AgAl [R-3m, No. 166], uniaxial ε_[1-100] = -3%, ε⊥ = 0 by DFT (PBEsol) => mean nearest-neighbour (NN) spacing 2.739 angstrom, minimum first-shell distance around Ag 2.739 angstrom, distance from silver to the furthest atom in its first coordination sphere 2.915 angstrom
Y2SeTe2 [P-6m2, No. 187], in the unit cell of Y2STe2 by DFT (PBE) => mean nearest-neighbour (NN) spacing 2.911 angstrom, average distance from the Se site to its 3 nearest neighbors 2.586 angstrom
CuFeCl4, two-dimensional crystal, +1% in-plane biaxial strain by DFT (PBEsol) => mean nearest-neighbour (NN) spacing 2.379 angstrom, height difference Δz between the highest and lowest atoms 2.862 angstrom, minimum first-shell distance around Fe 2.399 angstrom, distance from iron to the furthest atom in its first coordination sphere 2.433 angstrom
Hf4S4Te3Se, two-dimensional crystal, in the unit cell of Ti4S4Te3Se by DFT-LDA => mean nearest-neighbour (NN) spacing 2.564 angstrom, height difference Δz between the highest and lowest atoms 3.489 angstrom, average Hf-site bond length (first coordination sphere) 2.590 angstrom
NbWS2Te2, two-dimensional crystal, -1% in-plane biaxial strain by r2SCAN meta-GGA => mean nearest-neighbour (NN) spacing 2.523 angstrom, height difference Δz between the highest and lowest atoms 3.391 angstrom, minimum first-shell distance around Nb 2.433 angstrom, distance from niobium to the furthest atom in its first coordination sphere 2.793 angstrom
Ti3W2Al11 [P4mm, No. 99], uniaxial ε_[110] = -2.4%, ε⊥ = 0 by DFT (PBEsol) => mean nearest-neighbour (NN) spacing 2.652 angstrom, minimum first-shell distance around Al 2.651 angstrom, distance from aluminum to the furthest atom in its first coordination sphere 2.860 angstrom
Co4GeSi3 [R3], +1% biaxial strain in the (0001) plane, other dimensions held by r2SCAN meta-GGA => mean nearest-neighbour (NN) spacing 2.317 angstrom, minimum first-shell distance around Co 2.308 angstrom, distance from cobalt to the furthest atom in its first coordination sphere 2.778 angstrom
In2Ga2P3Sb [Amm2, No. 38], in the unit cell of In2Ga2As3Sb by DFT (PBE) => mean nearest-neighbour (NN) spacing 2.569 angstrom, average distance from the P site to its 4 nearest neighbors 2.604 angstrom